Calculated properties

At the vdW-DF3-opt2 level, LiW2N4H3 [Pm] shows a formation energy of -0.62 eV/atom.
At the PBEsol, at 300 K with vibrations level, hexagonal antiperovskite Ba3BiN shows a volume at 300 K with vibrations by PBEsol of 33.29 Å³ per atom.
At the rVV10 level, SnAsTe [R-3m] shows a density of 5.51 g/cm³ and a states at Fermi level of 0.09 per eV per atom.
At the DFT (r2SCAN) level, Lu2ZrF10 [P21] shows a density of 4.51 g/cm³ and a cohesive energy of 5.98 eV/atom.
At the DFT (r2SCAN) level, LiCuSb [F-43m] shows a resistivity at 300 K of a square wire 8 nm wide in r2SCAN of 19.5 μΩ cm.
According to DFT (r2SCAN), Ti2Ag [I4/mmm] has a volume of 17.1 Å³/atom.
At the DFT (r2SCAN) level, Li2EuGeS4 [I-42m] (remark: the magnetic order is undecided) shows a magnetic moment of 0.00 μB/atom.
According to DFT-PBEsol, Li2PtAu [I4/mmm] has a volume of 13.8 Å³/atom.
According to DFT (r2SCAN), cesium hexafluoroantimonate [R-3m] has a formation energy of -2.80 eV/atom.
According to DFT-PBEsol, WMo4Te4Se6 [Cm] has an electronic permittivity of 14.61, a lowest optical vibration at Γ of 44 cm⁻¹, a highest vibration at Γ, with the longitudinal shift of 339 cm⁻¹, a mean Born charge of W of -1.99 e and a largest principal refractive index of 4.23.
At the perturbation theory for the dielectric response (r2SCAN) level, defect chalcopyrite zinc indium selenide shows an electronic permittivity behind the polarons of 6.88.
According to r2SCAN+rVV10, LiB2CN [Pmma] has a formation energy of -0.78 eV/atom.